{"compound": "CdS", "space_group": "P63mc, hexagonal", "method": "r²SCAN+rVV10", "∂E_g/∂p [meV/GPa]": 36.7, "calculated dE_g/d ln V [eV]": -2.31, "calculated volume deformation potential of the minimum direct band gap [eV]": -2.31, "bulk modulus (K) [GPa]": 63.1, "measured": "CdS (wurtzite, P63mc): pressure slope of the gap 45 meV/GPa (direct gap), bulk modulus 62 GPa (298 K)"}
{"compound": "Rb2Gd4Cu4S9", "space_group": "C2/m, monoclinic", "method": "r2SCAN meta-GGA", "∂E_g/∂p [meV/GPa]": -26.2, "calculated dE_g/d ln V [eV]": 1.51, "calculated volume deformation potential of the minimum direct band gap [eV]": 0.33, "logarithmic volume derivative of the magnetic moment": 0.01, "bulk modulus (K) [GPa]": 57.6}
{"compound": "NaPb2IO6", "space_group": "Fm-3m, cubic", "method": "r2SCAN meta-GGA", "∂E_g/∂p [meV/GPa]": 45.2, "calculated dE_g/d ln V [eV]": -4.46, "calculated volume deformation potential of the minimum direct band gap [eV]": -4.46, "bulk modulus (K) [GPa]": 98.7}
{"compound": "MoSbOF9", "space_group": "P21/c, monoclinic", "method": "r²SCAN+rVV10", "∂E_g/∂p [meV/GPa]": 46.1, "calculated dE_g/d ln V [eV]": -0.83, "calculated volume deformation potential of the minimum direct band gap [eV]": -0.84, "bulk modulus (K) [GPa]": 18.0}
{"compound": "K4(H3PO4)(HSO4)2(SO4)", "space_group": "P1, triclinic", "method": "r2SCAN meta-GGA", "∂E_g/∂p [meV/GPa]": 148, "calculated dE_g/d ln V [eV]": -3.74, "calculated volume deformation potential of the minimum direct band gap [eV]": -3.75, "bulk modulus (K) [GPa]": 25.2}
{"compound": "K3SiF7", "space_group": "P4/mbm, tetragonal", "method": "r2SCAN meta-GGA", "∂E_g/∂p [meV/GPa]": 155, "calculated dE_g/d ln V [eV]": -5.50, "calculated volume deformation potential of the minimum direct band gap [eV]": -5.50, "bulk modulus (K) [GPa]": 35.4}
{"compound": "NiSiF6", "space_group": "R-3", "method": "r²SCAN+U", "∂E_g/∂p [meV/GPa]": 41.2, "calculated dE_g/d ln V [eV]": -1.65, "calculated volume deformation potential of the minimum direct band gap [eV]": -1.65, "logarithmic volume derivative of the magnetic moment": -0.01, "bulk modulus (K) [GPa]": 40.0}
{"compound": "monoclinic CsHSO4", "method": "r2SCAN meta-GGA", "∂E_g/∂p [meV/GPa]": 213, "calculated dE_g/d ln V [eV]": -3.79, "calculated volume deformation potential of the minimum direct band gap [eV]": -3.71, "bulk modulus (K) [GPa]": 17.7}
{"compound": "CaBi6V4O20", "space_group": "P-1, triclinic", "method": "r2SCAN meta-GGA", "∂E_g/∂p [meV/GPa]": -67.6, "calculated dE_g/d ln V [eV]": 3.32, "bulk modulus (K) [GPa]": 49.1}
{"compound": "Y2CrS4", "space_group": "Pca21, orthorhombic", "method": "r2SCAN meta-GGA", "∂E_g/∂p [meV/GPa]": -76.2, "calculated dE_g/d ln V [eV]": 5.73, "calculated volume deformation potential of the minimum direct band gap [eV]": 5.73, "logarithmic volume derivative of the magnetic moment": 0.21, "bulk modulus (K) [GPa]": 75.1}
{"compound": "Ga5As3Se3", "space_group": "Pmm2, orthorhombic", "method": "r²SCAN+rVV10", "∂E_g/∂p [meV/GPa]": 71.3, "calculated dE_g/d ln V [eV]": -3.84, "calculated volume deformation potential of the minimum direct band gap [eV]": -3.85, "bulk modulus (K) [GPa]": 53.9}
{"compound": "CsOH·3H2O", "space_group": "P21/c, monoclinic", "method": "r²SCAN+rVV10", "∂E_g/∂p [meV/GPa]": 232, "calculated dE_g/d ln V [eV]": -4.75, "calculated volume deformation potential of the minimum direct band gap [eV]": -4.75, "bulk modulus (K) [GPa]": 20.5}